Calculated properties

r2SCAN run on Y2Zn3Ga5 (space group Ibam, no. 72) finished: spectral reflectance R(λ) at 450 nm = 59 %, spectral reflectance R(λ) at 550 nm = 61 %, spectral reflectance R(λ) at 633 nm = 59 %, spectral reflectance R(λ) at 650 nm = 59 %
r2SCAN run on Sr2Mg6Ga3 (space group P-62m) finished: spectral reflectance R(λ) at 450 nm = 58 %, spectral reflectance R(λ) at 550 nm = 51 %, spectral reflectance R(λ) at 633 nm = 58 %, spectral reflectance R(λ) at 650 nm = 58 %
r2SCAN run on YMg3Pt2 (space group C2/m) finished: spectral reflectance R(λ) at 450 nm = 50 %, spectral reflectance R(λ) at 550 nm = 63 %, spectral reflectance R(λ) at 633 nm = 63 %, spectral reflectance R(λ) at 650 nm = 64 %
r2SCAN run on NaCeIrH6 (space group F-43m, no. 216) finished: spectral reflectance R(λ) at 450 nm = 11 %, spectral reflectance R(λ) at 550 nm = 15 %, spectral reflectance R(λ) at 633 nm = 23 %, spectral reflectance R(λ) at 650 nm = 23 %
r2SCAN run on Ni4Sb3As (space group P-6m2) finished: spectral reflectance R(λ) at 450 nm = 35 %, spectral reflectance R(λ) at 550 nm = 57 %, spectral reflectance R(λ) at 633 nm = 63 %, spectral reflectance R(λ) at 650 nm = 64 %
r2SCAN run on BaPd3Au2 (space group P6/mmm, no. 191) finished: spectral reflectance R(λ) at 450 nm = 55 %, spectral reflectance R(λ) at 550 nm = 50 %, spectral reflectance R(λ) at 633 nm = 53 %, spectral reflectance R(λ) at 650 nm = 53 %
r2SCAN run on Mg4Pd5Ag (space group P4/mmm, no. 123) finished: spectral reflectance R(λ) at 450 nm = 54 %, spectral reflectance R(λ) at 550 nm = 62 %, spectral reflectance R(λ) at 633 nm = 65 %, spectral reflectance R(λ) at 650 nm = 65 %
r2SCAN run on Y3Pt2Sn3 (space group P-62m, no. 189) finished: spectral reflectance R(λ) at 450 nm = 52 %, spectral reflectance R(λ) at 550 nm = 49 %, spectral reflectance R(λ) at 633 nm = 58 %, spectral reflectance R(λ) at 650 nm = 58 %
r2SCAN run on Sc5Rh6Al (space group Immm, no. 71) finished: spectral reflectance R(λ) at 450 nm = 32 %, spectral reflectance R(λ) at 550 nm = 44 %, spectral reflectance R(λ) at 633 nm = 55 %, spectral reflectance R(λ) at 650 nm = 57 %
r2SCAN run on Sc4SeS3 (space group Pm-3m, no. 221) finished: spectral reflectance R(λ) at 450 nm = 17 %, spectral reflectance R(λ) at 550 nm = 63 %, spectral reflectance R(λ) at 633 nm = 74 %, spectral reflectance R(λ) at 650 nm = 76 %
r2SCAN run on EuYbSi4N7 (space group P63mc, no. 186) finished: spectral reflectance R(λ) at 450 nm = 18 %, spectral reflectance R(λ) at 550 nm = 17 %, spectral reflectance R(λ) at 633 nm = 16 %, spectral reflectance R(λ) at 650 nm = 16 %
r2SCAN run on C15 NpRu2 finished: spectral reflectance R(λ) at 450 nm = 62 %, spectral reflectance R(λ) at 550 nm = 65 %, spectral reflectance R(λ) at 633 nm = 67 %, spectral reflectance R(λ) at 650 nm = 67 %
r2SCAN run on Y3IrAgAuIn3 (space group P-6) finished: spectral reflectance R(λ) at 450 nm = 47 %, spectral reflectance R(λ) at 550 nm = 50 %, spectral reflectance R(λ) at 633 nm = 58 %, spectral reflectance R(λ) at 650 nm = 58 %
r2SCAN run on MnRuRhSi (space group F-43m, no. 216) finished: spectral reflectance R(λ) at 450 nm = 48 %, spectral reflectance R(λ) at 550 nm = 47 %, spectral reflectance R(λ) at 633 nm = 51 %, spectral reflectance R(λ) at 650 nm = 52 %
r2SCAN run on Pa2H5 (space group Ibam) finished: spectral reflectance R(λ) at 450 nm = 34 %, spectral reflectance R(λ) at 550 nm = 46 %, spectral reflectance R(λ) at 633 nm = 58 %, spectral reflectance R(λ) at 650 nm = 59 %
r2SCAN run on FeNi9Si2 (space group P4/mmm, no. 123) finished: spectral reflectance R(λ) at 450 nm = 63 %, spectral reflectance R(λ) at 550 nm = 68 %, spectral reflectance R(λ) at 633 nm = 69 %, spectral reflectance R(λ) at 650 nm = 69 %
r2SCAN run on Sc2Co3Ir (space group R-3m, no. 166) finished: spectral reflectance R(λ) at 450 nm = 59 %, spectral reflectance R(λ) at 550 nm = 58 %, spectral reflectance R(λ) at 633 nm = 59 %, spectral reflectance R(λ) at 650 nm = 59 %
r2SCAN run on Y4C2O (space group Imma, no. 74) finished: spectral reflectance R(λ) at 450 nm = 28 %, spectral reflectance R(λ) at 550 nm = 30 %, spectral reflectance R(λ) at 633 nm = 33 %, spectral reflectance R(λ) at 650 nm = 35 %
r2SCAN run on La2Cu4ZnSi3 (space group P-4m2, no. 115) finished: spectral reflectance R(λ) at 450 nm = 47 %, spectral reflectance R(λ) at 550 nm = 44 %, spectral reflectance R(λ) at 633 nm = 47 %, spectral reflectance R(λ) at 650 nm = 48 %
r2SCAN run on Sc6PdIn2 (space group P-62m) finished: spectral reflectance R(λ) at 450 nm = 43 %, spectral reflectance R(λ) at 550 nm = 44 %, spectral reflectance R(λ) at 633 nm = 49 %, spectral reflectance R(λ) at 650 nm = 50 %
r2SCAN run on YInSi (space group Cmcm, no. 63) finished: spectral reflectance R(λ) at 450 nm = 51 %, spectral reflectance R(λ) at 550 nm = 56 %, spectral reflectance R(λ) at 633 nm = 58 %, spectral reflectance R(λ) at 650 nm = 58 %
r2SCAN run on Ti4Fe3Pd (space group P4/mmm) finished: spectral reflectance R(λ) at 450 nm = 46 %, spectral reflectance R(λ) at 550 nm = 49 %, spectral reflectance R(λ) at 633 nm = 55 %, spectral reflectance R(λ) at 650 nm = 57 %
r2SCAN run on SrIrPdGaSn (space group P4/nmm, no. 129) finished: spectral reflectance R(λ) at 450 nm = 51 %, spectral reflectance R(λ) at 550 nm = 56 %, spectral reflectance R(λ) at 633 nm = 58 %, spectral reflectance R(λ) at 650 nm = 58 %
r2SCAN run on Cu2Si (space group Cmcm, no. 63) finished: spectral reflectance R(λ) at 450 nm = 62 %, spectral reflectance R(λ) at 550 nm = 62 %, spectral reflectance R(λ) at 633 nm = 63 %, spectral reflectance R(λ) at 650 nm = 63 %
r2SCAN run on Mg3Pd2AuIn3 (space group P-62m, no. 189) finished: spectral reflectance R(λ) at 450 nm = 64 %, spectral reflectance R(λ) at 550 nm = 65 %, spectral reflectance R(λ) at 633 nm = 68 %, spectral reflectance R(λ) at 650 nm = 68 %
r2SCAN run on Sr2MgPd4Sn3 (space group P-4m2, no. 115) finished: spectral reflectance R(λ) at 450 nm = 43 %, spectral reflectance R(λ) at 550 nm = 56 %, spectral reflectance R(λ) at 633 nm = 66 %, spectral reflectance R(λ) at 650 nm = 67 %
r2SCAN run on NiAu4Zn5 (space group P4/mmm, no. 123) finished: spectral reflectance R(λ) at 450 nm = 59 %, spectral reflectance R(λ) at 550 nm = 63 %, spectral reflectance R(λ) at 633 nm = 70 %, spectral reflectance R(λ) at 650 nm = 73 %
r2SCAN run on ScZn3 (space group Cmcm, no. 63) finished: spectral reflectance R(λ) at 450 nm = 51 %, spectral reflectance R(λ) at 550 nm = 58 %, spectral reflectance R(λ) at 633 nm = 63 %, spectral reflectance R(λ) at 650 nm = 63 %
r2SCAN run on Zr3Ti3GeSi2 (space group P-62m) finished: spectral reflectance R(λ) at 450 nm = 43 %, spectral reflectance R(λ) at 550 nm = 45 %, spectral reflectance R(λ) at 633 nm = 59 %, spectral reflectance R(λ) at 650 nm = 59 %
r2SCAN run on SrAuGa (space group P-6m2) finished: spectral reflectance R(λ) at 450 nm = 57 %, spectral reflectance R(λ) at 550 nm = 59 %, spectral reflectance R(λ) at 633 nm = 66 %, spectral reflectance R(λ) at 650 nm = 67 %
r2SCAN+rVV10 run on Sr3Au4Sb4 (space group Immm) finished: spectral reflectance R(λ) at 450 nm = 43 %, spectral reflectance R(λ) at 550 nm = 44 %, spectral reflectance R(λ) at 633 nm = 44 %, spectral reflectance R(λ) at 650 nm = 44 %
r2SCAN+rVV10 run on LaTh3As4 (space group Cmmm, no. 65) finished: spectral reflectance R(λ) at 450 nm = 31 %, spectral reflectance R(λ) at 550 nm = 25 %, spectral reflectance R(λ) at 633 nm = 23 %, spectral reflectance R(λ) at 650 nm = 22 %